Calculations on a neutral S vacancy (site 2 of 3) in Hf3TiS8 in P2/m (24-atom cell) with r2SCAN+D3(BJ) yield an average displacement of first-nearest-neighbor atoms away from the defect site of 0.357 Å and a maximum host-atom displacement of 0.376 Å.

Calculations on the (100) surface of Tl2CdSnTe4 in I-42m (13.0 Å film) with PBE0@PBE yield a computed band gap E$_g$ of 1.97 eV.

With PBE+D3(BJ), we obtain for an isolated sheet of SrZrTe$_6$ in Amm2, No. 38 (2-layer) a cleavage energy of 0.54 J m⁻².

With DFT-LDA, we obtain for the neutral point defect Mo$_{S}$ (next to 2 Mo and 1 W) in TaWMo$_2$S$_8$ in Pmm2, No. 25 (relative to the pure elements, supercell of 24 atoms) (remark: doubtful: it includes the strain energy of another functional's geometry) a ΔE$_f$ of 4.42 eV.